DFT (PBEsol) predicts that CsCaScF6 (P-6) has an isotropic shear modulus μ (Hill approximation) of 27.48 GPa, a Young's modulus (Voigt–Reuss–Hill average) of 73.60 GPa, an elastic stiffness c11 of 89.06 GPa, an elastic stiffness c12 of 56.02 GPa and an elastic stiffness c13 of 65.57 GPa.
PET-OMat-S (machine-learned potential) gives ordered Sc3Ag2Al0.5In0.5 (I4/mmm) an isotropic shear modulus μ (Hill approximation) of 28.71 GPa, a Young's modulus (Voigt–Reuss–Hill average) of 76.52 GPa, an elastic stiffness c11 of 130.5 GPa, an elastic stiffness c12 of 30.03 GPa, an elastic stiffness c13 of 68.25 GPa and an elastic stiffness c33 of 91.47 GPa.